Calculated properties

KEuS2 (#166) | r2SCAN+rVV10 (remark: the magnetic order is undecided) | maximum local magnetic moment 6.31 Bohr magnetons | magnetization 0.65 T | absolute spin polarisation at the Fermi level 100 % | energy of the lowest non-ferromagnetic order relative to the ferromagnetic state 0.0 meV per magnetic atom
CsMoCl3 (#15) | r2SCAN+U | maximum local magnetic moment 2.76 Bohr magnetons | magnetization 0.00 T | energy of the lowest non-ferromagnetic order relative to the ferromagnetic state -59 meV per magnetic atom
EuH2 (Pnma) | PBE | maximum local magnetic moment 6.52 Bohr magnetons | magnetization 2.05 T | energy of the lowest non-ferromagnetic order relative to the ferromagnetic state 21 meV per magnetic atom
MnNi (#12) | r2SCAN+rVV10 | maximum local magnetic moment 3.37 Bohr magnetons | magnetization 0.00 T | absolute spin polarisation at the Fermi level 0.0 % | energy of the lowest non-ferromagnetic order relative to the ferromagnetic state -233 meV per magnetic atom
TiCr2 (P6/mmm) | r2SCAN | maximum local magnetic moment 3.08 Bohr magnetons | magnetization 0.00 T | absolute spin polarisation at the Fermi level 0.0 % | energy of the lowest non-ferromagnetic order relative to the ferromagnetic state -298 meV per magnetic atom
ScCoH3 (#63) | r2SCAN | maximum local magnetic moment 0.64 Bohr magnetons | magnetization 0.00 T | energy of the lowest non-ferromagnetic order relative to the ferromagnetic state -50 meV per magnetic atom
Cs3NiO2(O2)2 (#2) | r2SCAN+U | maximum local magnetic moment 0.78 Bohr magnetons | magnetization 0.10 T | energy of the lowest non-ferromagnetic order relative to the ferromagnetic state -5 meV per magnetic atom
MnNiRhGe (#216) | r2SCAN | maximum local magnetic moment 3.80 Bohr magnetons | magnetization 1.09 T | absolute spin polarisation at the Fermi level 53 % | energy of the lowest non-ferromagnetic order relative to the ferromagnetic state 39 meV per magnetic atom
UTa2WC4 (#194) | r2SCAN (remark: the magnetic order is undecided) | maximum local magnetic moment 0.94 Bohr magnetons | magnetization 0.00 T | absolute spin polarisation at the Fermi level 0.0 % | energy of the lowest non-ferromagnetic order relative to the ferromagnetic state -1 meV per magnetic atom
Fe2SbAs (Pmmn) | r2SCAN | maximum local magnetic moment 2.45 Bohr magnetons | magnetization 0.00 T | absolute spin polarisation at the Fermi level 0.0 % | energy of the lowest non-ferromagnetic order relative to the ferromagnetic state -21 meV per magnetic atom
FeCr4VS8 (#10) | r2SCAN | maximum local magnetic moment 3.30 Bohr magnetons | magnetization 0.00 T | energy of the lowest non-ferromagnetic order relative to the ferromagnetic state -94 meV per magnetic atom
Mn2CrTi2N5 (#8) | r2SCAN+rVV10 | maximum local magnetic moment 3.44 Bohr magnetons | magnetization 0.00 T | energy of the lowest non-ferromagnetic order relative to the ferromagnetic state -266 meV per magnetic atom